First-principles data

formula & functional & remark & result \\
\hline
gas-phase reaction BiH2(NEtMe) → BiH2 + NEtMe & ωB97M(2)//PBE0-D3(BJ) & not checked against measurements & bond dissociation enthalpy at 298 K 170.8 kJ/mol \\
the gas-phase reaction Hf(OMe)3(OtBu) → Hf(OMe)3 + OtBu & PBE0-D3(BJ) & not checked against measurements & bond dissociation enthalpy at 298 K 475.0 kJ/mol; reaction entropy at 298 K and 1 bar 212 J/(mol K) \\
gas-phase reaction VO(NEtMe)3 → VO(NEtMe)2 + NEtMe & PBE0-D3(BJ) & not checked against measurements & bond dissociation enthalpy at 298 K 268.2 kJ/mol; reaction entropy at 298 K and 1 bar 218 J/(mol K) \\
gas-phase reaction SiF3 → SiF2 + F & ωB97M-V//PBE0-D3(BJ) & - & bond dissociation enthalpy at 298 K 415.7 kJ/mol; Gibbs energy of reaction at 298 K and 1 bar 376 kJ/mol; Gibbs energy of reaction at 500 K and 1 bar 349 kJ/mol; Gibbs energy of reaction at 700 K and 1 bar 322 kJ/mol \\
gas-phase reaction InCl2(NEt2) → InCl2 + NEt2 & CCSD(T)//PBE0-D3(BJ) & not checked against measurements & bond dissociation enthalpy at 298 K 240.4 kJ/mol \\
the gas-phase reaction BiH2(tBu) → BiH2 + tBu & r²SCAN-D4//PBE0-D3(BJ) & not checked against measurements & bond dissociation enthalpy at 298 K 147.8 kJ/mol \\
gas-phase reaction ScCl2(NHMe) → ScCl2 + NHMe & ωB97M(2)//PBE0-D3(BJ) & not checked against measurements & bond dissociation enthalpy at 298 K 398.3 kJ/mol \\
gas-phase reaction ZnHI → ZnH + I & ωB97M(2)//PBE0-D3(BJ) & - & bond dissociation enthalpy at 298 K 337.4 kJ/mol \\
gas-phase reaction Ti(iPr)(OMe)3 → Ti(OMe)3 + iPr & CCSD(T)//PBE0-D3(BJ) & - & bond dissociation enthalpy at 298 K 221.5 kJ/mol \\
gas-phase reaction InMe3(PMe3) → InMe3 + PMe3 & CCSD(T)//PBE0-D3(BJ) & - & bond dissociation enthalpy at 298 K 67.8 kJ/mol \\
gas-phase reaction Mn(SiH3)(CO)5 → Mn(CO)5 + SiH3 & ωB97M(2)//PBE0-D3(BJ) & not checked against measurements & bond dissociation enthalpy at 298 K 288.6 kJ/mol \\
gas-phase reaction ScCp2Br → ScCp2 + Br & CCSD(T)//PBE0-D3(BJ) & not checked against measurements & bond dissociation enthalpy at 298 K 437.4 kJ/mol \\